DFT results

HSE06 gives Pb$_2$Cd$_2$S$_3$Te (Cm, #8) (uniaxial strain ∥ [010]: +1.6%, transverse dimensions constant) a mean distance to the nearest neighbour of 2.729 Å, a shortest distance from Te to its first shell of neighbours of 2.889 Å and a longest distance from Te to its first shell of neighbours of 3.472 Å.

EAM (force field) predicts that TiPt$_4$Al (Cmmm, #65) (+3% equibiaxial strain in (001), other strain components zero) (remark: doubtful: it relaxed to a cell whose proportions differ from the given one's by over 8%) has a lowest optical phonon at the zone centre (negative if imaginary) of 53.13 cm⁻¹.

r2SCAN gives Ba$_3$GaO (Pm$\bar{3}$m, #221) an energy of formation of -1.31 eV/atom.

PET-OMAD-S+D3(BJ) (machine-learned potential) gives orthorhombic MgGeN2 (Pna21) a volume of 11.6 Å³/atom.

r2SCAN+D3(BJ) gives ordered Ta$_{2.5}$Nb$_{0.5}$S$_2$ (Cmmm, #65) a volume of 17.2 Å³/atom.

r2SCAN gives ZrRu$_2$Si (Fm$\bar{3}$m, #225) a Poisson's ratio (Hill average) of 0.295, a longitudinal speed of sound in a polycrystal of 6.544 km/s, a transverse speed of sound in a polycrystal of 3.531 km/s and an elastic Debye temperature of 478.4 K.

HSE06 predicts that Ta$_2$WSiC$_4$ (P3m1, #156) (+1.6% equibiaxial strain in (0001), other strain components zero) has a lowest optical phonon at the zone centre (negative if imaginary) of 60.70 cm⁻¹.

MACE-MPA-0+D3(BJ) (machine-learned potential) gives In$_2$Se$_2$S (Cm, #8) a shear modulus (Hill average) of 12.98 GPa, a Young's modulus (Hill average) of 34.35 GPa and a Poisson's ratio (Hill average) of 0.324.